Calculated properties

Q: What does DFT (PBEsol) give for Mn2Fe2PtNi3 (space group Amm2)?
A: The longest Mn–neighbour distance in the first coordination sphere is 2.655 Å.